Computed values

TiVO₃ in R3c by LDA => net magnetic moment 0.26 μB per atom
ordered Mg₀.₅Zn₀.₅O(112̄0) surface in R3̄m, d_slab = 9.0 Å by MACE-MPA-0 (machine-learned potential) => surface energy 1.67 J/m²